Relaxed structures from a DFT study of ZrS2 (P-3m1); 1T polytype, in shear on (0001) along [1-100]

They can include metastable forms, forms that only their symmetry keeps from distorting, and reference structures, such as a clean host or a free molecule. Many lattices were held, and may come from another functional.

The crystal (ZrS2), relaxed in r2SCAN+rVV10 with its shear strain held at 1.4% and its other strains free:
{"group": "C2/m", "cell": {"a": 6.364, "b": 3.678, "c": 5.858, "beta": 90.8}, "sites": [["S", "4i", 0.1696, 0.5, 0.2461], ["Zr", "2a", 0, 0, 0]]}

The crystal (ZrS2), relaxed in r2SCAN+rVV10 with its shear strain held at 3.5% and its other strains free:
{"group": "C2/m", "cell": {"a": 6.361, "b": 3.679, "c": 5.873, "beta": 92.0}, "sites": [["S", "4i", 0.1742, 0.5, 0.2456], ["Zr", "2a", 0, 0, 0]]}

The crystal (ZrS2), relaxed in r2SCAN+rVV10 with its shear strain held at 7% and its other strains free:
{"group": "C2/m", "cell": {"a": 6.357, "b": 3.681, "c": 5.915, "beta": 93.97}, "sites": [["S", "4i", 0.1818, 0.5, 0.2443], ["Zr", "2a", 0, 0, 0]]}

The crystal (ZrS2), relaxed in r2SCAN+rVV10 with its shear strain held at 10.5% and its other strains free:
{"group": "C2/m", "cell": {"a": 6.356, "b": 3.683, "c": 5.97, "beta": 95.91}, "sites": [["S", "4i", 0.1894, 0.5, 0.2426], ["Zr", "2a", 0, 0, 0]]}

The crystal (ZrS2), relaxed in r2SCAN+rVV10 with its shear strain held at 14% and its other strains free:
{"group": "C2/m", "cell": {"a": 6.356, "b": 3.684, "c": 6.03, "beta": 97.82}, "sites": [["S", "4i", 0.1971, 0.5, 0.2412], ["Zr", "2a", 0, 0, 0]]}

The crystal (ZrS2), relaxed in r2SCAN+rVV10 with its shear strain held at 8.75% and its other strains free:
{"group": "C2/m", "cell": {"a": 6.357, "b": 3.683, "c": 5.942, "beta": 94.95}, "sites": [["S", "4i", 0.1856, 0.5, 0.2434], ["Zr", "2a", 0, 0, 0]]}

The crystal (ZrS2), relaxed in rev-vdW-DF2 with its shear strain held at 1.4% and its other strains free:
{"group": "C2/m", "cell": {"a": 6.33, "b": 3.658, "c": 5.823, "beta": 90.8}, "sites": [["S", "4i", 0.1697, 0.5, 0.2506], ["Zr", "2a", 0, 0, 0]]}

The crystal (ZrS2), relaxed in rev-vdW-DF2 with its shear strain held at 3.5% and its other strains free:
{"group": "C2/m", "cell": {"a": 6.326, "b": 3.66, "c": 5.837, "beta": 92.0}, "sites": [["S", "4i", 0.1743, 0.5, 0.2502], ["Zr", "2a", 0, 0, 0]]}

The crystal (ZrS2), relaxed in rev-vdW-DF2 with its shear strain held at 7% and its other strains free:
{"group": "C2/m", "cell": {"a": 6.323, "b": 3.662, "c": 5.879, "beta": 93.97}, "sites": [["S", "4i", 0.182, 0.5, 0.2488], ["Zr", "2a", 0, 0, 0]]}

The crystal (ZrS2), relaxed in rev-vdW-DF2 with its shear strain held at 10.5% and its other strains free:
{"group": "C2/m", "cell": {"a": 6.322, "b": 3.664, "c": 5.935, "beta": 95.91}, "sites": [["S", "4i", 0.1898, 0.5, 0.247], ["Zr", "2a", 0, 0, 0]]}

The crystal (ZrS2), relaxed in rev-vdW-DF2 with its shear strain held at 14% and its other strains free:
{"group": "C2/m", "cell": {"a": 6.322, "b": 3.665, "c": 5.997, "beta": 97.81}, "sites": [["S", "4i", 0.1976, 0.5, 0.2454], ["Zr", "2a", 0, 0, 0]]}

The crystal (ZrS2), relaxed in rev-vdW-DF2 with its shear strain held at 8.75% and its other strains free:
{"group": "C2/m", "cell": {"a": 6.321, "b": 3.664, "c": 5.906, "beta": 94.95}, "sites": [["S", "4i", 0.1858, 0.5, 0.2479], ["Zr", "2a", 0, 0, 0]]}

The crystal (ZrS2), relaxed in optB88-vdW with its shear strain held at 1.4% and its other strains free:
{"group": "C2/m", "cell": {"a": 6.367, "b": 3.679, "c": 5.864, "beta": 90.8}, "sites": [["S", "4i", 0.1697, 0.5, 0.2484], ["Zr", "2a", 0, 0, 0]]}

The crystal (ZrS2), relaxed in optB88-vdW with its shear strain held at 3.5% and its other strains free:
{"group": "C2/m", "cell": {"a": 6.364, "b": 3.681, "c": 5.878, "beta": 92.0}, "sites": [["S", "4i", 0.1742, 0.5, 0.2479], ["Zr", "2a", 0, 0, 0]]}

The crystal (ZrS2), relaxed in optB88-vdW with its shear strain held at 7% and its other strains free:
{"group": "C2/m", "cell": {"a": 6.359, "b": 3.683, "c": 5.918, "beta": 93.98}, "sites": [["S", "4i", 0.1819, 0.5, 0.2467], ["Zr", "2a", 0, 0, 0]]}

The crystal (ZrS2), relaxed in optB88-vdW with its shear strain held at 10.5% and its other strains free:
{"group": "C2/m", "cell": {"a": 6.359, "b": 3.685, "c": 5.97, "beta": 95.92}, "sites": [["S", "4i", 0.1896, 0.5, 0.2451], ["Zr", "2a", 0, 0, 0]]}

The crystal (ZrS2), relaxed in optB88-vdW with its shear strain held at 14% and its other strains free:
{"group": "C2/m", "cell": {"a": 6.358, "b": 3.686, "c": 6.03, "beta": 97.82}, "sites": [["S", "4i", 0.1974, 0.5, 0.2436], ["Zr", "2a", 0, 0, 0]]}

The crystal (ZrS2), relaxed in optB88-vdW with its shear strain held at 9.38% and its other strains free:
{"group": "C2/m", "cell": {"a": 6.358, "b": 3.685, "c": 5.953, "beta": 95.3}, "sites": [["S", "4i", 0.1872, 0.5, 0.2456], ["Zr", "2a", 0, 0, 0]]}

The crystal (ZrS2), relaxed in optB88-vdW with its shear strain held at 8.75% and its other strains free:
{"group": "C2/m", "cell": {"a": 6.359, "b": 3.685, "c": 5.944, "beta": 94.95}, "sites": [["S", "4i", 0.1858, 0.5, 0.2459], ["Zr", "2a", 0, 0, 0]]}
